Relaxed structures from a DFT study of these cases:
- an O vacancy with 2 N in place of 2 O beside it near the interface of amorphous Al2O3 on β-Ga2O3(-201)
- an O vacancy near the interface of amorphous Al2O3 on β-Ga2O3(-201)

They can include metastable forms and reference structures, such as a clean host or a free molecule. Learned potentials proposed many of the starting structures, and made any amorphous part.

A periodic cell (Al48Ga60N2O159, charge -2), relaxed in r2SCAN:
269
Lattice="10.5862 0 0 0.3246 10.5813 0 0 0 25.3893" pbc="T T T"
Al 0.474 9.937 0.038
Ga 5.974 8.684 0.125
Ga 3.686 6.66 0.225
Ga 7.84 0.145 0.428
Ga 9.884 2.26 0.353
Ga 1.701 4.239 0.447
O 3.391 4.854 0.826
O 5.458 6.938 0.785
O 7.614 9.074 1.033
O 0.995 2.672 1.084
O 0.409 5.517 1.075
O 4.769 9.951 1.107
O 9.603 0.471 1.184
O 3.89 1.91 1.239
O 6.212 4.015 1.159
O 8.394 6.132 1.17
O 6.654 1.432 1.265
O 2.615 7.693 1.289
O 10.499 8.492 1.317
O 1.858 10.428 1.317
O 8.82 3.389 1.417
Ga 6.463 5.882 2.032
Ga 4.348 3.758 2.098
Ga 2.084 1.6 2.236
Ga 8.698 8.023 2.192
Ga 3.22 9.272 2.183
Ga 1.049 7.186 2.264
Ga 5.073 0.789 2.431
Ga 7.276 2.896 2.491
Ga 9.386 4.947 2.497
Ga 10.85 10.109 2.639
O 4.946 5.308 3.13
O 2.769 3.209 3.16
O 7.126 7.361 3.154
O 3.321 0.382 3.301
O 5.508 2.523 3.338
O 9.902 6.716 3.265
O 7.667 4.638 3.365
O 2.091 6.018 3.42
O 4.303 8.174 3.411
O 1.498 8.832 3.415
O 0.635 1.079 3.482
O 9.262 9.446 3.45
O 6.469 10.242 3.499
O 8.341 1.752 3.585
O 10.54 3.918 3.559
Ga 3.795 6.489 3.981
Ga 5.996 8.528 4.036
Ga 1.672 4.352 4.087
Ga 7.8 0.096 4.169
Ga 10.017 2.261 4.162
Ga 3.191 0.523 5.172
Ga 5.378 2.646 5.213
Ga 7.56 4.77 5.229
Ga 9.756 6.886 5.152
Ga 1.381 8.959 5.269
O 4.905 0.944 5.693
O 7.088 3.069 5.726
O 9.278 5.196 5.704
O 0.867 7.267 5.715
O 3.081 9.42 5.729
O 4.224 3.847 5.938
O 1.505 4.487 5.936
O 6.404 5.966 5.944
O 3.675 6.6 5.87
O 8.599 8.058 5.944
O 5.864 8.702 5.904
O 7.685 0.255 5.996
O 2.057 1.726 5.955
O 9.873 2.393 5.995
O 10.783 10.178 5.963
Ga 0.497 1.142 7.005
Ga 8.103 2.03 7.029
Ga 2.682 3.253 7.002
Ga 10.29 4.145 7.001
Ga 4.863 5.374 6.979
Ga 1.907 6.231 6.969
Ga 7.056 7.483 6.993
Ga 4.102 8.348 6.957
Ga 9.228 9.596 7.008
Ga 6.253 10.48 6.988
O 2.522 7.788 7.936
O 9.313 0.781 8
O 6.532 1.45 7.978
O 0.918 2.904 7.994
O 8.725 3.582 7.99
O 3.116 5.022 7.998
O 0.347 5.673 7.975
O 5.279 7.118 7.988
O 7.454 9.226 7.994
O 4.703 9.897 7.962
O 1.551 0.05 8.18
O 3.743 2.175 8.184
O 5.917 4.299 8.206
O 8.097 6.395 8.204
O 10.288 8.506 8.173
Ga 3.233 0.507 8.776
Ga 5.412 2.636 8.833
Ga 9.782 6.847 8.805
Ga 1.38 8.961 8.781
Ga 7.59 4.743 8.865
Ga 9.164 0.939 9.884
Ga 0.758 3.067 9.88
Ga 2.994 5.143 9.895
Ga 5.177 7.236 9.88
Ga 7.336 9.382 9.884
O 0.299 1.358 10.376
O 2.484 3.452 10.377
O 4.693 5.563 10.448
O 6.875 7.681 10.407
O 9.053 9.803 10.36
O 7.969 2.149 10.545
O 5.829 0.017 10.569
O 3.083 0.631 10.614
O 10.183 4.295 10.559
O 1.826 6.346 10.641
O 9.68 7.029 10.64
O 4.001 8.44 10.601
O 1.259 9.089 10.616
O 5.25 2.769 10.665
O 7.467 4.899 10.706
Ga 1.331 0.302 11.646
Ga 4.634 9.999 11.615
Ga 6.471 1.573 11.694
Ga 3.502 2.418 11.679
Ga 8.651 3.638 11.725
Ga 0.237 5.766 11.69
Ga 7.888 6.639 11.731
Ga 2.441 7.876 11.659
Ga 10.077 8.744 11.66
Ga 5.712 4.507 11.813
O 8.519 8.2 12.645
O 10.707 10.27 12.605
O 7.532 0.4 12.733
O 4.678 1.141 12.68
O 1.969 1.821 12.655
O 4.088 3.964 12.664
O 9.132 5.507 12.737
O 6.308 6.099 12.72
O 2.865 9.602 12.655
O 6.873 3.267 12.769
O 1.306 4.682 12.825
O 0.688 7.532 12.775
O 5.682 8.924 12.813
O 3.456 6.855 12.942
N 9.6 2.678 12.984
Ga 9.212 0.941 13.303
Ga 0.74 3.017 13.396
Ga 7.367 9.369 13.423
Ga 2.945 5.161 13.46
Ga 5.144 7.303 13.473
Al 2.782 9.693 14.422
Al 4.665 1.178 14.483
Al 9.015 5.411 14.581
Al 0.524 7.577 14.591
Al 7.101 3.32 14.798
O 6.291 1.645 14.857
O 4.433 10.117 14.927
O 9.095 0.76 15.126
O 10.733 5.917 15.112
O 2.143 8.197 15.14
O 1.315 0.209 15.174
O 5.634 4.45 15.232
O 0.796 2.915 15.277
O 2.873 5.046 15.266
O 8.014 6.756 15.316
O 5.344 7.354 15.317
O 7.265 9.47 15.261
O 3.545 2.28 15.359
O 10 8.693 15.44
Al 6.456 5.985 15.797
Al 7.369 0.732 16.036
Al 1.913 1.688 15.982
Al 4.073 3.884 16.085
Al 10.506 10.31 16.139
Al 5.583 9.053 16.167
Al 9.771 2.728 16.3
Al 1.355 5.141 16.421
Al 8.429 8.275 16.391
N 7.911 2.571 16.581
Al 2.337 8.281 16.932
O 5.61 0.127 17.05
O 0.079 1.329 17.149
O 10.525 4.179 17.227
O 3.928 9.028 17.266
O 8.693 10.263 17.272
O 2.656 4.177 17.43
O 6.856 5.331 17.385
O 1.503 6.768 17.354
O 6.756 8.143 17.373
O 1.032 9.411 17.473
O 2.594 1.024 17.556
O 5.086 3.501 17.689
O 9.295 7.208 17.726
Al 4.086 0.128 17.898
Al 6.983 3.446 17.931
Al 1.075 0.39 18.271
Al 8.152 5.984 18.336
Al 3.811 4.126 18.716
Al 0.313 7.44 18.667
Al 7.775 0.483 18.825
Al 10.194 4.15 18.939
O 8.446 4.31 18.96
O 6.69 1.928 19.087
Al 6.612 8.286 19.118
O 10.717 5.77 19.577
O 4.386 0.456 19.657
O 4.174 5.566 19.678
O 7.457 6.82 19.736
O 2.102 7.91 19.662
O 4.913 8.351 19.734
O 7.521 9.628 19.77
O 9.116 0.674 19.923
O 0.429 2.9 19.89
O 10.298 8.589 19.939
O 1.153 0.183 19.953
O 3.493 2.954 20.011
Al 3.608 7.181 20.123
Al 5.272 2.08 20.219
Al 1.937 3.074 20.81
Al 1.233 9.112 20.847
Al 4.415 9.735 20.794
Al 10.513 1.283 20.892
Al 9.057 9.6 20.88
O 5.837 3.72 20.97
Al 5.039 5.296 21.333
Al 0.337 5.833 21.312
Al 7.989 6.491 21.387
O 1.67 4.663 21.683
O 9.247 5.238 21.849
O 4.092 6.859 21.816
O 2.917 9.447 21.776
O 5.438 1.473 21.943
O 8.654 8.02 21.939
O 10.611 10.244 21.937
O 1.576 1.832 21.957
O 0.908 7.327 22.029
O 6.414 6.234 22.09
O 5.533 9.323 22.1
O 9.494 2.207 22.253
O 8.154 10.527 22.357
Al 6.164 0.069 22.746
Al 5.62 3.126 22.744
O 4.303 4.403 22.767
Al 5.486 7.64 22.826
Al 8.897 3.739 22.9
Al 9.277 0.639 23.222
Al 2.662 4.759 23.17
O 7.199 3.698 23.498
Al 3.111 9.411 23.559
Al 1.744 1.722 23.676
Al 8.631 8.293 23.68
Al 0.985 7.368 23.754
O 6.921 7.963 23.999
O 3.06 0.532 24.108
O 2.073 3.407 24.158
O 2.204 6.127 24.228
O 4.272 8.157 24.199
O 9.87 7.04 24.26
O 1.538 8.95 24.276
O 0.248 1.028 24.368
O 5.277 2.407 24.398
O 9.758 4.142 24.418
O 9.43 9.721 24.419
O 6.2 10.496 24.505
O 8.266 1.668 24.69
Al 6.821 2.875 25.148
Al 4.496 0.968 25.151
Al 9.59 5.652 25.31

A periodic cell (Al48Ga60N2O159, charge -1, net moment 1 μB), relaxed in r2SCAN:
269
Lattice="10.5862 0 0 0.3246 10.5813 0 0 0 25.3893" pbc="T T T"
Al 0.489 9.934 0.036
Ga 5.984 8.688 0.123
Ga 3.696 6.655 0.223
Ga 7.85 0.15 0.424
Ga 9.897 2.256 0.357
Ga 1.712 4.234 0.444
O 3.403 4.851 0.808
O 5.467 6.942 0.769
O 7.628 9.075 1.02
O 1.007 2.667 1.073
O 6.221 4.016 1.144
O 0.428 5.517 1.064
O 4.779 9.953 1.089
O 9.612 0.472 1.175
O 6.665 1.438 1.244
O 3.901 1.91 1.224
O 8.409 6.135 1.155
O 2.621 7.693 1.273
O 10.507 8.494 1.306
O 1.866 10.426 1.307
O 8.826 3.388 1.401
Ga 6.468 5.882 2.019
Ga 4.355 3.756 2.089
Ga 2.09 1.596 2.232
Ga 8.703 8.02 2.188
Ga 3.228 9.269 2.169
Ga 1.056 7.181 2.252
Ga 5.078 0.786 2.418
Ga 7.282 2.894 2.479
Ga 9.39 4.943 2.487
Ga 10.853 10.104 2.636
O 4.952 5.306 3.119
O 7.131 7.357 3.146
O 2.774 3.206 3.151
O 3.326 0.377 3.29
O 5.515 2.517 3.327
O 9.907 6.71 3.258
O 7.673 4.631 3.356
O 2.09 6.02 3.424
O 4.301 8.176 3.41
O 1.502 8.825 3.407
O 0.64 1.072 3.482
O 9.266 9.441 3.452
O 6.468 10.243 3.498
O 8.338 1.753 3.587
O 10.536 3.917 3.566
Ga 3.8 6.485 3.973
Ga 5.998 8.524 4.028
Ga 1.674 4.349 4.08
Ga 7.8 0.094 4.165
Ga 10.019 2.255 4.16
Ga 9.753 6.87 5.138
Ga 3.191 0.509 5.156
Ga 5.378 2.634 5.197
Ga 7.559 4.753 5.215
Ga 1.379 8.942 5.255
O 4.896 0.941 5.71
O 7.078 3.061 5.749
O 9.267 5.191 5.73
O 0.853 7.263 5.743
O 3.069 9.417 5.75
O 4.22 3.829 5.939
O 1.493 4.475 5.944
O 3.671 6.593 5.878
O 5.861 8.694 5.91
O 7.682 0.244 6.004
O 2.058 1.703 5.964
O 9.865 2.369 6.005
O 6.407 5.945 5.957
O 8.604 8.035 5.966
O 10.784 10.155 5.981
Ga 0.497 1.119 6.992
Ga 8.096 2.007 7.03
Ga 2.681 3.234 6.982
Ga 10.286 4.127 6.994
Ga 4.854 5.358 6.96
Ga 1.9 6.217 6.967
Ga 7.049 7.466 6.979
Ga 4.096 8.335 6.952
Ga 9.226 9.578 6.996
Ga 6.243 10.468 6.982
O 9.298 0.748 8.032
O 6.534 1.425 8.016
O 0.911 2.878 7.994
O 8.73 3.547 8.021
O 3.107 5.006 7.997
O 0.345 5.647 8.016
O 5.277 7.105 7.999
O 2.525 7.764 7.968
O 7.449 9.21 8.003
O 4.703 9.876 7.988
O 1.527 0.054 8.225
O 3.72 2.176 8.22
O 5.887 4.294 8.232
O 10.263 8.515 8.229
O 8.066 6.397 8.261
Ga 3.227 0.493 8.772
Ga 5.4 2.621 8.831
Ga 7.574 4.714 8.837
Ga 9.769 6.84 8.791
Ga 1.378 8.947 8.78
Ga 0.749 3.019 9.847
Ga 9.149 0.869 9.894
Ga 2.979 5.129 9.865
Ga 5.153 7.219 9.864
Ga 7.311 9.367 9.855
O 0.252 1.35 10.444
O 2.449 3.455 10.406
O 4.661 5.56 10.483
O 6.846 7.686 10.464
O 9.005 9.748 10.472
O 3.066 0.624 10.63
O 7.979 2.074 10.648
O 10.159 4.211 10.599
O 3.996 8.421 10.633
O 1.247 9.075 10.64
O 6.136 10.568 10.588
O 5.26 2.754 10.693
O 7.44 4.824 10.711
O 1.811 6.327 10.661
O 9.652 7.005 10.676
Ga 0.243 5.694 11.609
Ga 7.841 6.552 11.619
Ga 4.62 9.973 11.622
Ga 1.32 0.286 11.654
Ga 6.441 1.498 11.69
Ga 3.469 2.398 11.666
Ga 8.643 3.573 11.746
Ga 2.44 7.866 11.661
Ga 10.111 8.711 11.689
Ga 5.672 4.476 11.804
O 10.68 10.267 12.639
O 4.652 1.125 12.681
O 1.926 1.823 12.672
O 4.062 3.932 12.689
O 9.08 5.454 12.7
O 6.304 6.064 12.735
O 2.862 9.606 12.68
O 7.508 0.327 12.773
O 1.251 4.687 12.841
O 0.703 7.584 12.83
O 5.696 8.897 12.843
O 6.827 3.257 12.858
O 8.594 7.954 12.948
O 3.431 6.852 12.965
N 9.483 2.726 13.179
Ga 9.18 0.933 13.324
Ga 0.684 3.016 13.388
Ga 2.909 5.148 13.427
Ga 5.13 7.274 13.478
Ga 7.381 9.29 13.462
Al 9.135 6.396 14.168
Al 2.793 9.745 14.437
Al 4.593 1.164 14.463
Al 6.881 3.179 14.718
Al 0.696 7.72 14.651
O 6.215 1.55 14.88
O 10.698 6.106 15.026
O 4.425 10.128 14.956
O 9.029 0.703 15.141
O 1.293 0.255 15.161
O 5.658 4.484 15.208
O 2.852 5.082 15.244
O 2.251 8.269 15.228
O 3.532 2.315 15.336
O 0.809 2.963 15.271
O 5.295 7.374 15.342
O 7.266 9.431 15.302
O 7.938 6.715 15.371
O 10.007 8.701 15.469
Al 6.37 6.037 15.878
Al 7.333 0.663 16.016
Al 1.91 1.728 15.97
Al 4.04 3.918 16.075
Al 10.515 10.352 16.143
Al 5.555 9.067 16.206
N 7.933 2.843 16.311
Al 9.819 2.813 16.268
Al 1.367 5.206 16.418
Al 8.415 8.334 16.487
O 5.623 0.151 17.046
Al 2.356 8.349 17.045
O 10.625 1.395 17.142
O 10.547 4.259 17.191
O 1.471 6.824 17.327
O 3.952 9.085 17.316
O 8.662 10.314 17.3
O 2.672 4.241 17.42
O 6.805 5.382 17.436
O 6.745 8.155 17.406
O 2.586 1.079 17.543
O 1.033 9.501 17.463
O 5.084 3.519 17.627
O 9.28 7.237 17.738
Al 6.998 3.506 17.838
Al 4.096 0.193 17.905
Al 1.056 0.475 18.282
Al 8.154 5.995 18.353
Al 3.837 4.159 18.703
Al 0.305 7.442 18.691
Al 7.784 0.483 18.876
Al 10.23 4.172 18.916
O 8.477 4.298 18.873
O 6.735 1.966 18.977
Al 6.615 8.289 19.163
O 4.427 0.494 19.647
O 10.722 5.787 19.571
O 2.121 7.94 19.591
O 4.195 5.6 19.653
O 4.92 8.375 19.741
O 0.469 2.912 19.844
O 7.479 6.824 19.755
O 7.535 9.634 19.791
O 1.177 0.208 19.949
O 9.145 0.694 19.921
O 10.313 8.611 19.931
O 3.52 2.974 19.976
Al 3.615 7.207 20.131
Al 5.321 2.116 20.191
Al 1.967 3.087 20.795
Al 1.252 9.135 20.842
Al 4.441 9.771 20.795
Al 10.539 1.299 20.912
O 5.87 3.742 20.926
Al 9.083 9.607 20.914
Al 5.056 5.311 21.319
Al 0.35 5.835 21.317
Al 8.004 6.503 21.416
O 1.689 4.672 21.661
O 9.261 5.239 21.831
O 4.102 6.866 21.808
O 2.936 9.453 21.752
O 5.492 1.49 21.901
O 1.592 1.849 21.941
O 8.68 8.031 21.948
O 10.636 10.252 21.929
O 0.937 7.34 21.997
O 6.421 6.247 22.089
O 5.56 9.341 22.086
O 9.518 2.218 22.239
O 8.181 10.549 22.34
Al 6.192 0.085 22.743
Al 5.644 3.134 22.728
O 4.312 4.391 22.722
Al 5.496 7.659 22.83
Al 8.915 3.742 22.901
Al 9.292 0.655 23.235
Al 2.681 4.761 23.162
O 7.215 3.706 23.477
Al 3.125 9.422 23.551
Al 1.758 1.731 23.669
Al 1.008 7.375 23.735
Al 8.649 8.29 23.7
O 6.936 7.971 23.99
O 3.079 0.544 24.082
O 2.087 3.413 24.143
O 2.227 6.138 24.199
O 9.896 7.038 24.241
O 4.288 8.176 24.179
O 1.551 8.96 24.255
O 0.263 1.032 24.354
O 5.295 2.409 24.37
O 9.778 4.154 24.403
O 9.447 9.727 24.408
O 6.219 10.505 24.492
O 8.284 1.672 24.669
Al 4.512 0.973 25.141
Al 6.833 2.88 25.14
Al 9.611 5.656 25.304

A periodic cell (Al48Ga60N2O159), relaxed in r2SCAN:
269
Lattice="10.5862 0 0 0.3246 10.5813 0 0 0 25.3893" pbc="T T T"
Al 0.466 9.93 0.048
Ga 5.971 8.686 0.14
Ga 3.683 6.663 0.231
Ga 7.838 0.147 0.446
Ga 9.881 2.261 0.363
Ga 1.693 4.244 0.441
O 3.384 4.859 0.819
O 5.452 6.948 0.8
O 7.606 9.079 1.048
O 0.992 2.678 1.087
O 0.401 5.52 1.079
O 4.761 9.956 1.112
O 9.597 0.477 1.195
O 3.884 1.915 1.239
O 6.207 4.018 1.155
O 8.389 6.141 1.175
O 6.65 1.438 1.267
O 2.613 7.699 1.292
O 10.495 8.498 1.323
O 1.854 10.434 1.321
O 8.825 3.397 1.425
Ga 6.466 5.892 2.034
Ga 4.346 3.77 2.092
Ga 2.084 1.611 2.235
Ga 8.698 8.031 2.2
Ga 3.217 9.281 2.182
Ga 1.047 7.193 2.258
Ga 5.073 0.801 2.426
Ga 7.275 2.909 2.484
Ga 9.391 4.957 2.493
Ga 10.852 10.122 2.646
O 4.945 5.317 3.132
O 2.772 3.22 3.163
O 7.129 7.37 3.17
O 3.325 0.395 3.304
O 5.511 2.536 3.337
O 9.905 6.728 3.268
O 7.668 4.651 3.362
O 2.087 6.039 3.431
O 4.299 8.195 3.425
O 1.502 8.845 3.418
O 0.638 1.091 3.49
O 9.265 9.457 3.463
O 6.465 10.264 3.512
O 8.334 1.774 3.597
O 10.536 3.939 3.574
Ga 3.796 6.505 3.971
Ga 5.996 8.545 4.029
Ga 1.673 4.367 4.078
Ga 7.801 0.114 4.163
Ga 10.016 2.276 4.152
Ga 9.767 6.91 5.142
Ga 3.212 0.542 5.162
Ga 5.392 2.671 5.199
Ga 7.568 4.796 5.214
Ga 1.397 8.979 5.262
O 4.915 0.979 5.72
O 7.091 3.104 5.748
O 9.278 5.23 5.722
O 0.868 7.3 5.74
O 3.084 9.454 5.759
O 4.237 3.871 5.932
O 1.512 4.513 5.937
O 6.416 5.993 5.942
O 3.679 6.63 5.875
O 5.874 8.735 5.908
O 7.701 0.288 6
O 2.081 1.742 5.957
O 9.885 2.416 5.996
O 8.619 8.085 5.95
O 10.804 10.204 5.965
Ga 0.52 1.163 6.979
Ga 8.123 2.057 7.019
Ga 2.702 3.278 6.972
Ga 10.306 4.173 6.984
Ga 4.869 5.405 6.952
Ga 1.919 6.262 6.966
Ga 7.064 7.518 6.966
Ga 4.114 8.378 6.957
Ga 9.247 9.627 6.984
Ga 6.271 10.512 6.987
O 9.338 0.812 8.009
O 6.57 1.473 8.015
O 0.946 2.925 7.974
O 8.751 3.599 8.009
O 3.129 5.052 7.99
O 0.363 5.694 7.996
O 5.295 7.151 7.984
O 2.541 7.813 7.969
O 7.478 9.264 7.993
O 4.731 9.919 7.99
O 1.55 0.097 8.219
O 3.749 2.215 8.2
O 5.912 4.336 8.204
O 8.096 6.443 8.204
O 10.3 8.565 8.185
Ga 3.25 0.537 8.762
Ga 5.425 2.667 8.811
Ga 7.593 4.78 8.81
Ga 9.788 6.899 8.76
Ga 1.395 8.995 8.79
Ga 0.839 3.072 9.825
Ga 9.23 0.943 9.87
Ga 3.047 5.178 9.866
Ga 5.212 7.277 9.855
Ga 7.375 9.428 9.859
O 0.325 1.421 10.435
O 2.531 3.497 10.384
O 4.729 5.609 10.442
O 6.905 7.735 10.402
O 9.077 9.839 10.405
O 5.904 0.064 10.612
O 3.12 0.662 10.617
O 10.269 4.264 10.576
O 9.722 7.084 10.606
O 4.056 8.467 10.645
O 8.106 2.142 10.686
O 5.317 2.795 10.667
O 7.503 4.891 10.668
O 1.899 6.39 10.659
O 1.275 9.137 10.65
Ga 1.373 0.322 11.64
Ga 8.728 3.689 11.639
Ga 0.313 5.815 11.582
Ga 4.688 10.037 11.608
Ga 6.513 1.597 11.721
Ga 3.549 2.45 11.659
Ga 7.935 6.701 11.665
Ga 2.488 7.918 11.681
Ga 10.11 8.82 11.704
Ga 5.747 4.528 11.764
O 1.991 1.859 12.643
O 4.111 4.012 12.637
O 9.217 5.564 12.566
O 6.366 6.121 12.644
O 10.692 10.452 12.625
O 4.674 1.156 12.687
O 8.565 8.218 12.696
O 2.878 9.624 12.666
O 7.61 0.502 12.83
O 6.867 3.27 12.808
O 1.328 4.747 12.848
O 0.696 7.597 12.805
O 5.772 8.992 12.824
O 3.511 6.917 13.012
N 9.562 3.05 13.314
Ga 9.248 1.145 13.393
Ga 0.868 3.047 13.428
Ga 5.248 7.342 13.4
Ga 2.997 5.203 13.48
Ga 7.453 9.439 13.458
Al 9.4 4.905 14.168
Al 2.807 9.589 14.426
Al 4.609 1.099 14.485
Al 0.458 7.523 14.617
Al 6.9 3.269 14.735
O 6.229 1.575 14.854
O 7.821 4.953 14.858
O 4.458 10.005 14.915
O 10.669 5.817 15.067
O 1.375 0.165 15.156
O 9.215 0.835 15.213
O 5.437 4.299 15.202
O 5.648 7.28 15.234
O 2.094 8.136 15.165
O 0.816 2.864 15.306
O 2.81 4.994 15.28
O 7.341 9.465 15.316
O 3.507 2.194 15.38
O 9.961 8.692 15.495
Al 6.414 5.71 15.662
Al 1.916 1.634 16.048
Al 10.708 10.283 16.027
Al 7.266 0.777 16.115
Al 3.969 3.803 16.121
Al 5.63 9 16.168
Al 9.759 2.55 16.334
Al 1.312 5.049 16.445
N 7.863 2.634 16.475
Al 8.477 8.647 16.723
O 5.582 0.125 17.014
Al 2.346 8.189 16.959
O 0.144 1.254 17.168
O 10.467 4.09 17.212
O 3.964 8.925 17.232
O 6.819 5.395 17.319
O 1.446 6.694 17.335
O 2.607 4.085 17.448
O 6.798 8.214 17.439
O 8.6 10.364 17.372
O 1.059 9.361 17.453
O 2.606 0.925 17.582
O 5.064 3.522 17.697
O 9.254 7.256 17.694
Al 4.096 0.046 17.917
Al 6.957 3.47 17.904
Al 1.092 0.307 18.318
Al 8.1 6.018 18.306
Al 3.783 4.112 18.739
Al 0.313 7.407 18.694
Al 10.139 4.124 18.936
O 8.387 4.323 18.898
Al 7.73 0.502 18.96
O 6.668 1.941 19.056
Al 6.574 8.28 19.194
O 10.66 5.751 19.564
O 2.064 7.872 19.625
O 4.398 0.426 19.655
O 4.136 5.56 19.677
O 7.44 6.81 19.742
O 4.867 8.349 19.743
O 7.494 9.62 19.832
O 0.396 2.887 19.889
O 10.27 8.576 19.928
O 1.14 0.138 19.991
O 9.109 0.669 19.97
O 3.464 2.925 20.01
Al 3.571 7.168 20.148
Al 5.241 2.08 20.222
Al 1.906 3.065 20.814
Al 4.394 9.733 20.825
Al 10.511 1.263 20.936
Al 1.2 9.068 20.887
Al 9.05 9.575 20.936
O 5.812 3.711 20.953
Al 5.016 5.284 21.34
Al 0.307 5.813 21.311
Al 7.971 6.472 21.405
O 1.65 4.658 21.671
O 9.226 5.214 21.839
O 4.069 6.842 21.825
O 2.896 9.407 21.782
O 5.431 1.458 21.93
O 1.551 1.817 21.957
O 0.89 7.322 22.008
O 8.642 8 21.953
O 10.594 10.208 21.961
O 6.39 6.226 22.089
O 5.52 9.307 22.109
O 9.483 2.189 22.267
O 8.142 10.512 22.375
Al 5.603 3.112 22.745
Al 6.15 0.057 22.76
O 4.28 4.381 22.756
Al 5.468 7.627 22.848
Al 8.883 3.72 22.914
Al 2.644 4.75 23.169
Al 9.257 0.633 23.255
O 7.181 3.686 23.489
Al 3.094 9.395 23.575
Al 1.73 1.712 23.683
Al 0.968 7.358 23.748
Al 8.615 8.283 23.702
O 6.905 7.952 24.009
O 3.047 0.52 24.102
O 2.057 3.398 24.151
O 2.179 6.116 24.219
O 4.253 8.139 24.205
O 9.858 7.029 24.253
O 1.518 8.938 24.277
O 0.236 1.018 24.375
O 5.263 2.393 24.392
O 9.747 4.139 24.42
O 9.414 9.714 24.437
O 6.183 10.485 24.512
O 8.258 1.666 24.696
Al 6.802 2.867 25.147
Al 4.478 0.958 25.155
Al 9.579 5.648 25.314
